Calculated properties

* bare NiAl(110) surface, surface Al atom (bonded to 6 Ni and 2 Al, and to O of the adsorbate; 0.2 Å above the adsorbate-free surface's top heavy atom) beside intact adsorbed AlMe2(OiPr), coverage 1.08 per nm²: RPBE ΔSCF on r2SCAN+rVV10 geometries (remark: its lab check passed, but had no case like this) core-level Al 2p3/2 binding-energy shift (relative to the substrate's own line) 0.33 eV
* hydroxylated alpha-phase Al2O3 (0001) with 15.3 × 10¹⁴ bridging OH groups per cm², Al atom (bonded to 3 F, and to O of the surface) of intact adsorbed AlF3, coverage 0.73 per nm²: PBEsol ΔSCF on r2SCAN+rVV10 geometries (remark: not checked against measurements) core-level Al 2p3/2 binding-energy shift (relative to Al bonded to 3 F in gaseous AlF3) -4.08 eV